rhombohedral CHfTi (112̄0) surface [R3m], 7.9 Å slab; DFT-PBEsol; average nearest-neighbor distance: 2.102 Å; slab thickness between the outermost nuclei: 6.379 Å; smallest interatomic separation: 2.006 Å
TlBiSeTe [R3m], (11-20) surface, 6.6 Å film; DFT-PBEsol; average nearest-neighbor distance: 2.829 Å; slab thickness between the outermost nuclei: 4.471 Å; smallest interatomic separation: 2.770 Å
Ga5PAs4 [R3m], (11-20) surface, 6.0 Å film; DFT-PBE; average nearest-neighbor distance: 2.444 Å; slab thickness between the outermost nuclei: 4.563 Å; smallest interatomic separation: 2.346 Å
orthorhombic Ge₂NiPd (100) surface [Pmn2₁], 7.0 Å slab; DFT-PBEsol; average nearest-neighbor distance: 2.365 Å; slab thickness between the outermost nuclei: 5.262 Å; smallest interatomic separation: 2.288 Å
NiAl5 [Cmmm], (100) surface, 3.9 Å film; DFT-PBE; average nearest-neighbor distance: 2.539 Å; slab thickness between the outermost nuclei: 2.902 Å; smallest interatomic separation: 2.421 Å
cubic sodium thallide (110) surface [Pm3̄m], 13.6 Å slab; DFT-PBE; average nearest-neighbor distance: 3.299 Å; slab thickness between the outermost nuclei: 11.43 Å; smallest interatomic separation: 3.239 Å
trigonal BrClCuLi (112̄0) surface [P3m1], 15.5 Å slab; DFT-PBEsol; average nearest-neighbor distance: 2.312 Å; slab thickness between the outermost nuclei: 14.20 Å; smallest interatomic separation: 2.217 Å
Co, (110) film, about 8 Å thick, with Ni for the outermost Co; DFT-PBE; average nearest-neighbor distance: 2.415 Å; out-of-plane distance between the outermost atoms: 6.047 Å; distance from a substituted site to the nearest host atom in the film: 2.403 Å
orthorhombic AuCoCuPt (110) surface [Pmm2], 6.7 Å slab; DFT-PBE; average nearest-neighbor distance: 2.603 Å; slab thickness between the outermost nuclei: 4.620 Å; smallest interatomic separation: 2.536 Å
tetragonal MoO₁₀SiV₂ [P4̄], two-dimensional crystal, 1L; PBE+D3(BJ); average nearest-neighbor distance: 1.674 Å; out-of-plane distance between the outermost atoms: 6.083 Å; lattice parameter along the a axis: 6.172 Å
monoclinic Al₆Cu (100) surface [C2/m], 5.6 Å slab; DFT-PBEsol; average nearest-neighbor distance: 2.705 Å; slab thickness between the outermost nuclei: 4.674 Å; smallest interatomic separation: 2.673 Å
C14 HfAl2 [P63/mmc], (10-10) surface, 13.5 Å film; DFT-r2SCAN; average nearest-neighbor distance: 2.721 Å; slab thickness between the outermost nuclei: 12.53 Å; smallest interatomic separation: 2.461 Å
orthorhombic HfIn (010) surface [Pnma], 4.1 Å slab; DFT-PBEsol; average nearest-neighbor distance: 2.862 Å; slab thickness between the outermost nuclei: 2.939 Å; smallest interatomic separation: 2.862 Å
rhombohedral Ag₃Au (112̄0) surface [R3̄m], 4.3 Å slab; DFT-PBEsol; average nearest-neighbor distance: 2.796 Å; slab thickness between the outermost nuclei: 2.788 Å; smallest interatomic separation: 2.758 Å
orthorhombic FeMn₂O₆ [Cmce], two-dimensional crystal, 2 monolayers; PBE+D3(BJ) (remark: not the ground state); average nearest-neighbor distance: 1.904 Å; out-of-plane distance between the outermost atoms: 6.621 Å; average interlayer spacing: 4.691 Å
hexagonal AuGeSc (112̄0) surface [P6₃mc], 8.7 Å slab; DFT-PBE; average nearest-neighbor distance: 2.627 Å; slab thickness between the outermost nuclei: 6.993 Å; smallest interatomic separation: 2.570 Å
trigonal HfN₂Ti (101̄0) surface [P3̄m1], 7.9 Å slab; DFT-PBEsol; average nearest-neighbor distance: 2.120 Å; slab thickness between the outermost nuclei: 6.468 Å; smallest interatomic separation: 2.053 Å
monoclinic GeNiPtSi (010) surface [P2₁/m], 3.6 Å slab; DFT-PBE; average nearest-neighbor distance: 2.293 Å; slab thickness between the outermost nuclei: 3.200 Å; smallest interatomic separation: 2.212 Å
2H-tin disulfide [P3̄m1], two-dimensional crystal, 5 monolayers; PBE+D3(BJ); average nearest-neighbor distance: 2.580 Å; out-of-plane distance between the outermost atoms: 26.22 Å; average interlayer spacing: 5.814 Å
rhombohedral Fe₃Mn (112̄0) surface [R3̄m], 6.0 Å slab; DFT-PBEsol (remark: doubtful); average nearest-neighbor distance: 2.293 Å; slab thickness between the outermost nuclei: 4.561 Å; smallest interatomic separation: 2.264 Å
HfTi2 [C2/m], (100) surface, 4.8 Å film; DFT-PBEsol; average nearest-neighbor distance: 2.659 Å; slab thickness between the outermost nuclei: 2.583 Å; smallest interatomic separation: 2.593 Å
orthorhombic CaF₄Mg (010) surface [Cmmm], 7.1 Å slab; DFT-PBE; average nearest-neighbor distance: 2.063 Å; slab thickness between the outermost nuclei: 6.372 Å; smallest interatomic separation: 1.959 Å
cadmium telluride (110) surface, 14.0 Å slab; DFT-PBE; average nearest-neighbor distance: 2.828 Å; slab thickness between the outermost nuclei: 12.16 Å; smallest interatomic separation: 2.808 Å
monoclinic InSn (010) surface [C2/m], 10.1 Å slab; DFT-PBEsol; average nearest-neighbor distance: 3.165 Å; slab thickness between the outermost nuclei: 7.958 Å; smallest interatomic separation: 3.142 Å
Ga3P2As [I-4m2], (100) surface, 3.9 Å film; DFT-PBEsol; average nearest-neighbor distance: 2.305 Å; slab thickness between the outermost nuclei: 4.424 Å; smallest interatomic separation: 2.275 Å
trigonal In₂SeTe [P3m1], two-dimensional crystal, 1L; r²SCAN+D3(BJ); average nearest-neighbor distance: 2.742 Å; out-of-plane distance between the outermost atoms: 5.433 Å; lattice parameter along the a axis: 4.167 Å
magnesium germanide, (111)-oriented film, approx. thickness 11 Å, Sn instead of the outermost Mg; DFT-PBEsol; average nearest-neighbor distance: 2.787 Å; out-of-plane distance between the outermost atoms: 9.931 Å; distance from a substituted site to the nearest host atom in the film: 2.909 Å
tetragonal C₂NbSiTa₂ (110) surface [I4mm], 4.4 Å slab; DFT-PBE; average nearest-neighbor distance: 2.164 Å; slab thickness between the outermost nuclei: 3.447 Å; smallest interatomic separation: 2.056 Å
orthorhombic NbO₈Ti₂W (001) surface [Immm], 3.4 Å slab; DFT-r2SCAN; average nearest-neighbor distance: 1.924 Å; slab thickness between the outermost nuclei: 2.533 Å; smallest interatomic separation: 1.903 Å
hexagonal MoSeTe [P6₃mc], two-dimensional crystal, 2 monolayers; PBE+D3(BJ); average nearest-neighbor distance: 2.599 Å; out-of-plane distance between the outermost atoms: 10.11 Å; average interlayer spacing: 6.615 Å
orthorhombic CoP₂PtW₂ (100) surface [Pmn2₁], 4.0 Å slab; DFT-PBE; average nearest-neighbor distance: 2.360 Å; slab thickness between the outermost nuclei: 2.735 Å; smallest interatomic separation: 2.228 Å
orthorhombic HfN₃Zr₂ (001) surface [Immm], 19.3 Å slab; DFT-PBEsol; average nearest-neighbor distance: 2.216 Å; slab thickness between the outermost nuclei: 17.42 Å; smallest interatomic separation: 2.139 Å